PBE gives BiGaSr5BaO2 (space group P4/mmm) (remark: doubtful: the cell and its end members may not have kept one structure) an energy of mixing from Ba6GaBiO2 and Sr6GaBiO2 in the P4/mmm structure of 12.88 meV/atom. SevenNet-l3i5 (machine-learned potential) predicts that Ba5SrGaBiO2 (space group Pmm2) (remark: doubtful: the cell and its end members may not have kept one structure) has an energy of mixing from Ba6GaBiO2 and Sr6GaBiO2 in the P4/mmm structure of 7.631 meV/atom.